First-principles data

Within r²SCAN, Ba on Ga's site in wurtzite GaN (P63mc) (charge -1) is found to have an off-center displacement of Ba of 0.09 angstrom.